DFT results

r2SCAN meta-GGA gives ordered Hf₁.₅Ti₀.₅NbN₃ in P-3m1, No. 164 (biaxially strained by +1.5% in the (0001) plane) a density of states N(E) averaged over approximately E_F ± 0.4 eV of 0.355 states/eV per atom, a strain energy of 7.316 meV/atom and a mean in-plane stress (negative in compression) of 7.184 GPa.